Simulation summary

Pd6InSb in P-6m2
functional: DFT-HSE06
calculated bandgap: 0.00 eV

Y2Pt2Bi in P4/mbm, No. 127, (100) face, t_film = 15.8 Å
functional: DFT-HSE06
calculated bandgap: 0.00 eV

ordered Mg0.125Zn0.875O in C2, No. 5, neutral zinc monovacancy (site 4 of 4), 32-atom supercell, referenced to the pure elements
functional: DFT-PBEsol
defect formation enthalpy ΔHf: 5.69 eV

Cu2SiS3 in Cmc21, No. 36
functional: PET-MAD-S 1.6+D3(BJ) (machine-learned potential)
formation energy: -0.61 eV atom⁻¹

Pb6STe5 in P-1, No. 2, lead-site gallium (next to 1 S and 5 Te), substituted fraction x = 1/12
functional: DFT-HSE06
remark: doubtful: it includes the strain energy of another functional's geometry
ΔE_sub: 0.87 eV

Mg3Zr2Ga3 in Pmmm, Ag substituting for Mg (site 1 of 3), 1 in 12
functional: DFT-PBEsol
density of states within about 0.4 eV of the Fermi energy: 0.350 states/eV per atom

SrWO4 (strontium tungstate), (010)-oriented film, ~12 Å thick, indexed on the ordered crystal's axes
functional: TASK
ionization energy: 7.18 eV

ZrTi5Co4Si6 in Amm2
functional: MACE-MPA-0 (machine-learned potential)
bulk modulus B: 172 GPa

Cd3Zn2Te5 in I-4m2
functional: rev-vdW-DF2
hole effective mass (harmonic mean over directions): 0.146 m0

Ta3Mo3S5NSe6, two-dimensional (2D) nanosheet, near configuration
functional: r²SCAN+SOC
remark: doubtful: it includes the strain energy of another functional's geometry
pairwise interaction energy ΔE_int (positive = repulsive): -0.754 eV

Nb6WMo5 in Immm, (001) surface, 13.6 Å film
functional: PET-MAD-S 1.6 (machine-learned potential)
surface energy per unit area: 2.58 J m⁻²

Ca7Mg2SN5 in P1, No. 1, near configuration
functional: DFT-HSE06
calculated widest DOS gap near the Fermi level EF: 1.318 eV
calculated E_gap (HOMO-LUMO): 0.664 eV

ordered GaP0.25Sb0.75 in P-43m, No. 215
functional: DFT-r2SCAN
formation energy: -0.25 eV atom⁻¹

RuCo7Ni4 in P3m1, No. 156
functional: MACE-MPA-0 (machine-learned potential)
formation energy: 0.06 eV atom⁻¹

Cd2Zn2STe3 in Amm2, No. 38, tellurium-site antimony (site 2 of 2), substituted fraction x = 1/12
functional: DFT-HSE06
calculated widest DOS gap near the Fermi level EF: 0.639 eV
calculated E_gap (HOMO-LUMO): 0.000 eV

Pt7Ag2 in P-31m, No. 162, (0001) face, t_film = 13.8 Å
functional: WC
remark: doubtful: it includes the strain energy of another functional's geometry
surface energy per unit area: 1.56 J m⁻²

CsInBr3 in Fm-3m, No. 225, (110) face, t_film = 8.0 Å
functional: r²SCAN+rVV10
surface energy per unit area: 0.17 J m⁻²

ScMnRh2 in P4/mmm, No. 123, scandium-site titanium, substituted fraction x = 1/8
functional: DFT-PBEsol
density of states within about 0.4 eV of the Fermi energy: 0.499 states/eV per atom
spin polarisation near the Fermi level: 42.94 %
total spin moment ms of the cell: 34.76 Bohr magnetons
max. atomic spin moment ms: 3.708 Bohr magnetons

V8Ru in I4/mmm, No. 139, (110) face, t_film = 18.8 Å
functional: r²SCAN+SOC
work function Φ: 4.88 eV

Ba3NiSb2O9 in P-3m1, No. 164, neutral nickel antisite on the antimony site, periodic cell with 30 atoms
functional: DFT-r2SCAN
calculated E_gap (HOMO-LUMO): 0.000 eV

Mg2Cr2O7 in C2/m, No. 12
functional: DFT-r2SCAN
V/N: 11.7 Å³/atom

Ti4WAl2C3 in R3m, No. 160, neutral aluminum monovacancy (next to 6 Al and 6 Ti), 40-atom supercell, referenced to the pure elements
functional: r²SCAN+SOC
remark: doubtful: it includes the strain energy of another functional's geometry
defect formation enthalpy ΔHf: 3.19 eV

CsAgBr2Cl in I4/mmm, No. 139, neutral bromine antisite on the chlorine site, 30-atom supercell, referenced to the pure elements
functional: DFT (LDA)
remark: doubtful: it includes the strain energy of another functional's geometry
defect formation enthalpy ΔHf: 0.06 eV

9R-barium ruthenate
functional: DFT-HSE06
density of states within about 0.4 eV of the Fermi energy: 0.364 states/eV per atom

Ti5MoSe8 in P1, far pair
functional: DFT-PBEsol
density of states within about 0.4 eV of the Fermi energy: 0.547 states/eV per atom
pairwise interaction energy ΔE_int (positive = repulsive): -0.097 eV

SrN6 in Fddd, No. 70, (010) face, t_film = 14.4 Å
functional: DFT-HSE06
electron affinity: 1.63 eV

PrAgSb2 in P4/nmm, No. 129, (101) face, t_film = 8.0 Å
functional: DFT-PBEsol
nearest-neighbor distance averaged over all atoms: 2.888 angstrom
vertical distance between the film's topmost and bottommost nuclei: 7.462 angstrom
minimum distance between any two atoms: 2.692 angstrom

Sr3Al2SnGe in Imm2, (100) surface, 8.7 Å film
functional: DFT-HSE06
work function Φ: 3.34 eV

C40 chromium disilicide in P6222, No. 180, chromium-site chlorine, substituted fraction x = 1/9
functional: DFT-HSE06
calculated widest DOS gap near the Fermi level EF: 0.218 eV
calculated E_gap (HOMO-LUMO): 0.000 eV
experimental value: undoped CrSi2 (P6222): band gap 0.3 eV (300 K)

La4PdNi in P4/mcc
functional: MACE-MPA-0 (machine-learned potential)
V/N: 28.1 Å³/atom

La2PtPd2 in Immm, No. 71, (100) face, t_film = 12.4 Å
functional: rev-vdW-DF2
remark: doubtful: it includes the strain energy of another functional's geometry
surface energy per unit area: 1.36 J m⁻²

RbScHgF6 in P312, No. 149
functional: SevenNet-0 (machine-learned potential)
formation energy: -2.85 eV atom⁻¹